Simulation summary

Calculations on RbCoO2 (I-42d) with r²SCAN+U yield an energy change from FM to the most stable non-FM ordering of -298.3 meV per magnetic atom.
With HSE06, we obtain for CsTl4BrF4 (P4mm) a theoretical smallest valence-to-conduction band separation at the same k-point of 3.22 eV.